First-principles data

Compound & Symmetry & Method & Result \\
\hline
monoclinic Au$_5$MnPd$_{12}$ & C2/m & DFT (r2SCAN) & magnitude of the Mn spin magnetic moment with spin-orbit coupling 4.24 μB; magnitude of the Pd spin magnetic moment with spin-orbit coupling 0.14 μB; net spin moment with SOC 6.10 μB per formula unit \\
Ba4SrLa3Te8 & R-3m & r²SCAN+rVV10 & Re ε$_r$ at 633 nm wavelength 3.4; imaginary part of the dielectric constant at a wavelength of 633 nm 0.90 \\
hexagonal CGeTa$_2$ & P6$_3$/mmc & DFT (r2SCAN) & interband ε$_2$ at 3 eV 17; interband ε$_2$ at 5 eV 12 \\
tetragonal AlGa$_2$Sc$_2$ & P4/mbm & DFT (r2SCAN) & bulk modulus B$_0$ 90 GPa \\
triclinic CuFO$_3$V & P$\bar{1}$ & DFT (r2SCAN) & C44 51.7 GPa; C55 45.6 GPa; C66 70.9 GPa; C14 -5.5 GPa; C15 12.8 GPa; C16 -39.8 GPa \\
monoclinic Mg$_{14}$TiY & Pm & DFT (r2SCAN) & occupation n_4d per Y atom 2.9; occupied Y 4d band center relative to the Fermi level -1.28 eV; occupation n_3d per Ti atom 3.2; occupied Ti 3d band center relative to the Fermi level -0.91 eV \\
monoclinic GaPt$_2$Sr$_2$ & C2/c & DFT (r2SCAN) & bulk modulus B$_0$ 73 GPa \\
trigonal CaCl$_6$ScTl & P$\bar{3}$1c & r²SCAN+rVV10 & density-of-states mass of conduction electrons 5.6 m_e; effective density of states for electrons at T = 300 K 3.3e+20 cm⁻³; gap to the next-higher conduction band 0.00 eV; hole effective mass 0.87 m_e; effective hole mass for density of states calculations 0.84 m_e; effective density of states at the valence band edge at 300 K 1.9e+19 cm⁻³ \\
monoclinic BCs$_3$P$_2$ & C2/c & r²SCAN+rVV10 & bulk modulus B$_0$ 18 GPa \\
triclinic BaCl$_8$H$_2$Pd & P$\bar{1}$ & r²SCAN+rVV10 & formation energy relative to the convex hull 23 meV per atom; E$_{coh}$ 3.03 eV atom⁻¹; calculated density 3.35 g/cm3 \\
orthorhombic Pd$_2$SrZn$_3$ & Cmcm & DFT (r2SCAN) & unscreened plasma energy of the conduction electrons 3.86 eV; minimum unscreened plasma energy over polarizations 2.55 eV; position of the lowest plasmon resonance 10.09 eV; plasmonic figure of merit −ε′/ε″ at 633 nm 0.68; solar energy absorption of an opaque layer 33 %; visible light transmission (VLT) through a 10 nm film 35 % \\
orthorhombic IrLa$_2$ & Pnma & DFT (r2SCAN) & intraband plasma frequency 2.21 eV; √⟨v_F²⟩ 3.04 ×10⁵ m/s; resistivity–mean free path product (ρλ) 32.1 ×10⁻¹⁶ Ω m²; lowest plasma frequency ω$_p$ 2.17 eV; highest plasma frequency ω$_p$ in any direction 2.24 eV; resistivity scaling figure of merit ρλ for the best axis 31.2 ×10⁻¹⁶ Ω m² \\